{"compound": "CrHfCN", "space_group": "#51", "system": "2/2 superlattice", "method": "PBEsol", "density ρ [g/cm^3]": 10.29, "average distance from each atom to its closest neighbor [Å]": 2.103, "unit cell dimension a [Å]": 4.366, "lattice constant b [Å]": 4.364, "c [Å]": 8.693, "average distance d_avg from N to the 6 nearest atoms [Å]": 2.191}
{"compound": "ZrTiSiGe", "space_group": "#47", "system": "1/1 superlattice", "method": "PBEsol", "density ρ [g/cm^3]": 6.036, "average distance from each atom to its closest neighbor [Å]": 2.701, "unit cell dimension a [Å]": 3.790, "lattice constant b [Å]": 3.849, "c [Å]": 4.521, "average distance d_avg from Ge to the 12 nearest atoms [Å]": 2.873}
{"compound": "SrEuCa2Mg2P2As2", "space_group": "Cm", "system": "1 + 1 superlattice", "method": "PBEsol", "density ρ [g/cm^3]": 3.885, "average distance from each atom to its closest neighbor [Å]": 2.720, "unit cell dimension a [Å]": 16.24, "lattice constant b [Å]": 4.264, "c [Å]": 7.165, "β (conventional cell) [deg]": 91.05}
{"compound": "Y₃Sc₃Zn₂N₂", "space_group": "#166", "system": "2/2 superlattice", "method": "r²SCAN", "density ρ [g/cm^3]": 4.838, "average distance from each atom to its closest neighbor [Å]": 2.448, "unit cell dimension a [Å]": 6.479, "c [Å]": 31.74, "average distance d_avg from Sc to the 2 nearest atoms [Å]": 2.223, "average distance d_avg from Y to the 2 nearest atoms [Å]": 2.363}
{"compound": "La₂Y₂PTeSe₂", "space_group": "#6", "system": "1/1 superlattice", "method": "r²SCAN", "density ρ [g/cm^3]": 5.867, "average distance from each atom to its closest neighbor [Å]": 2.915, "unit cell dimension a [Å]": 7.296, "lattice constant b [Å]": 4.217, "c [Å]": 7.514, "β (conventional cell) [deg]": 109.0}
{"compound": "MnFe₃Co₃Pt", "space_group": "#25", "system": "1/1 superlattice", "method": "PBEsol", "density ρ [g/cm^3]": 10.63, "average distance from each atom to its closest neighbor [Å]": 2.407, "unit cell dimension a [Å]": 2.799, "lattice constant b [Å]": 4.080, "c [Å]": 8.132, "average distance d_avg from Fe to the 8 nearest atoms [Å]": 2.457}
{"compound": "UCo2Ni2Sn", "space_group": "P-4m2", "system": "2 + 2 superlattice", "method": "PBEsol", "density ρ [g/cm^3]": 11.99, "average distance from each atom to its closest neighbor [Å]": 2.550, "unit cell dimension a [Å]": 4.873, "c [Å]": 6.906, "average distance d_avg from Co to the 6 nearest atoms [Å]": 2.438, "average distance d_avg from Ni to the 6 nearest atoms [Å]": 2.438}
{"compound": "AgAsSe", "space_group": "#62", "method": "r²SCAN", "density ρ [g/cm^3]": 5.663, "average distance from each atom to its closest neighbor [Å]": 2.438, "unit cell dimension a [Å]": 12.39, "lattice constant b [Å]": 4.006, "c [Å]": 6.186, "average distance d_avg from As to the 4 nearest atoms [Å]": 2.519}